DFT results

α-cristobalite SiO<sub>2</sub>(101) surface with 4.9 single silanols/nm², etch step (*O)2SiF2 + FNO(g) → (*O)SiF3 + *ONO (FNO breaking the Si-O back bond; once the site has reacted with 1 HF), 1.63 nm² cell | r2SCAN+rVV10 | zero-point contribution to the activation barrier measured from the adsorbed reactant: 0.00 eV | zero-point vibrational energy (ZPVE) contribution to the transition state energy relative to isolated reactants: 0.03 eV | zero-point vibrational energy (ZPVE) correction to the pre-reaction adsorption energy: 0.03 eV | ΔZPE of reaction, from isolated reactants to product: 0.05 eV